According to PBEsol+DMFT, CoMg5S6 (C2/m, No. 12) has a largest lasting moment of a d shell in the paramagnet of 2.889 μB and a largest instantaneous moment of a d shell of 2.914 μB.